First-principles data

According to r2SCAN+rVV10, a surface O atom (bonded to 2 Al, and to Ga of the adsorbate; accepting an H bond from O; level with the adsorbate-free surface's top heavy atom) beside the adsorbed product of the step O-H* + GaEt3 → O-GaEt2* + C2H6 on hydroxylated α-Al<sub>2</sub>O<sub>3</sub>(0001) slab carrying 15.3 bridging OH groups per square nanometer of surface (coverage 0.73 per nm²) (remark: the product may have lower forms) has a distance from O to its nearest bonded Al neighbour of 1.77 angstrom, a length of the longest oxygen–aluminum bond of 1.88 angstrom, an interatomic distance of the O-Ga bond (substrate to adsorbate) of 1.85 angstrom and a r(H···A) as hydrogen-bond acceptor from O–H of 2.16 angstrom.